formula & space group & system & method & remark & substitution energy [eV] \\
\hline
Sc$_4$RuCu$_2$Ga & R$\bar{3}$m & tin substituting for gallium, on 1 of 4 sublattice sites & optB88-vdW & doubtful: it includes the strain energy of another functional's geometry & 0.14 \\